DFT results

VAu5 (space group P2/m)
functional: optPBE-vdW
cell volume per atom: 17.8 A^3/atom

(010) GeSiC surface (space group Cm), film thickness 6.6 Å
functional: DFT (PBEsol)
E_surf: 1.26 J/m²

Cd4Zn4S7Te (space group Pm), V_Zn[0] defect (site 2 of 4), 32-atom supercell
functional: r2SCAN meta-GGA
calculated widest DOS gap near the Fermi level E_F: 1.403 eV
calculated energy gap between occupied and unoccupied states: 0.000 eV

(100) CaPtCuGa2 surface (space group I-4m2), film thickness 4.1 Å
functional: HSE06 hybrid DFT
remark: doubtful: it includes the strain energy of another functional's geometry
E_surf: 0.91 J/m²

La4BiAs2Te (space group P2/m)
functional: DFT-LDA
near-Fermi-level density of states (DOS, window half-width ≈ 0.4 eV): 0.313 states/eV per atom

FeAuSb4 (space group P21/c)
functional: PBEsol+DMFT
largest lasting magnetic moment of any d shell in the paramagnetic regime: 0.390 Bohr magnetons
largest unscreened (instantaneous) d-shell local moment: 1.695 Bohr magnetons
quasi-particle mass in units of the bare band mass: 1.254

NbCuSe2 (space group P63mc), (11-20) surface, 8.8 Å film
functional: DFT (PBEsol)
E_surf: 1.09 J/m²

Heusler ScAu2Al, Al_Sc[0] defect, 32-atom simulation cell, with respect to the elemental phases
functional: HSE06 hybrid DFT
remark: doubtful: it includes the strain energy of another functional's geometry
E_form: 1.99 eV

Pt2Pd7 (space group P-31m), V_Pt[0] defect, 27-atom supercell
functional: HSE06 hybrid DFT
near-Fermi-level density of states (DOS, window half-width ≈ 0.4 eV): 1.175 states/eV per atom

Zn2Si2P3Sb (space group C2)
functional: HSE06 hybrid DFT
unit-cell edge length a: 12.07 Å
unit-cell edge length b: 5.546 Å
c: 5.601 Å
mass density: 3.978 g/cc
average nearest-neighbor distance: 2.325 Å
conventional unit cell angle β: 116.6 °

La3FeAl3Si2 (space group P31m), V_La[0] defect, 27-atom simulation cell, with respect to the elemental phases
functional: r²SCAN+rVV10
remark: doubtful: the cells may be in different spin or electronic states, so their differences needn't come from the stated change
E_form: 2.69 eV

NbW3Al2N6 (space group P1), neutral C interstitial, 36-atom cell, from the pure elements
functional: HSE06 hybrid DFT
remark: doubtful: it includes the strain energy of another functional's geometry
E_form: 0.92 eV

Ca2Ru3CoB4 (space group P-4m2), C_B defect (next to 4 Ru), 1 in every 16 substituted
functional: BEEF-vdW
near-Fermi-level density of states (DOS, window half-width ≈ 0.4 eV): 0.449 states/eV per atom

AgVO3 (space group C2/c)
functional: HSE06 hybrid DFT
remark: doubtful: this method may have relaxed the cell to another structure than the given one
calculated widest DOS gap near the Fermi level E_F: 3.519 eV
calculated energy gap between occupied and unoccupied states: 3.519 eV

V4CP2N (space group P-3m1)
functional: DFT (PBEsol)
near-Fermi-level density of states (DOS, window half-width ≈ 0.4 eV): 0.612 states/eV per atom

TiTcCoSn (space group F-43m), (110) surface, 8.7 Å film
functional: DFT-LDA
vacuum work function: 4.62 eV

Ti2Sn (space group P6_3/mmc), Y_Sn defect, 1 in every 12 substituted
functional: DFT (PBEsol)
substitution energy: 2.81 eV

Fe15Pd (space group Pm-3m), H_i[0] defect, 32-atom supercell
functional: DFT (PBEsol)
near-Fermi-level density of states (DOS, window half-width ≈ 0.4 eV): 0.926 states/eV per atom
DOS spin polarization near E_F: 12.50 %
total magnetization of the cell: 69.81 Bohr magnetons
highest spin moment of any atom: 2.453 Bohr magnetons

(010) SrRh2B2 surface (space group Fddd), film thickness 7.0 Å
functional: r2SCAN meta-GGA
average nearest-neighbor distance: 2.219 Å
extent of the slab's atomic coordinates along the surface normal: 5.626 Å
shortest interatomic distance: 1.972 Å

Ca2MgCu2 (space group P-3m1), H_i[0] defect, 30-atom supercell
functional: r2SCAN meta-GGA
largest atomic shift in the host crystal: 0.150 Å

W3Ni2N (space group P4132)
functional: HSE06 hybrid DFT
near-Fermi-level density of states (DOS, window half-width ≈ 0.4 eV): 0.398 states/eV per atom

(101) YPdBi2 surface (space group P4/nmm), film thickness 8.2 Å
functional: vdW-DF3-opt2
near-Fermi-level density of states (DOS, window half-width ≈ 0.2 eV): 0.670 states/eV per atom

(010) MgCd5Te6 surface (space group Cm), film thickness 6.9 Å
functional: HSE06 hybrid DFT
calculated band gap E_g: 2.44 eV

Nb4WAl (space group C2/m)
functional: revTPSS
near-Fermi-level density of states (DOS, window half-width ≈ 0.4 eV): 0.957 states/eV per atom

(110) Sr3Rh4Zn2 surface (space group C2/m), film thickness 8.0 Å
functional: r2SCAN meta-GGA
vacuum work function: 2.96 eV

In2Ga4AlSb7 (space group Imm2), Te_Sb defect (next to 1 Ga and 3 In), 1 in every 14 substituted
functional: r²SCAN+SOC
calculated energy gap between occupied and unoccupied states: 0.000 eV

Hf2CSn (space group R-3m), V_Hf[0] defect, 28-atom simulation cell, with respect to the elemental phases
functional: r²SCAN+SOC
remark: doubtful: it includes the strain energy of another functional's geometry
E_form: 2.97 eV

(100) CdZn4S5 surface (space group Imm2), film thickness 7.7 Å
functional: SOGGA
remark: doubtful: it includes the strain energy of another functional's geometry
E_surf: 0.48 J/m²

HfCu2Al (space group P6_3/mmc), Sn_Al defect, 1 in every 8 substituted
functional: vdW-DF3-opt1
remark: doubtful: it includes the strain energy of another functional's geometry
substitution energy: 0.43 eV

(11-20) AlSiCN surface (space group P3m1), film thickness 9.3 Å
functional: DFT (PBEsol)
E_surf: 2.58 J/m²

Pt3PdSe8 (space group R-3m), 2D slab, number of layers: 1
functional: r²SCAN+D3(BJ)
conduction band minimum below the vacuum level: 4.83 eV

ZrRuRhGa (space group F-43m), (110) surface, 4.4 Å film
functional: rev-vdW-DF2
near-Fermi-level density of states (DOS, window half-width ≈ 0.2 eV): 0.692 states/eV per atom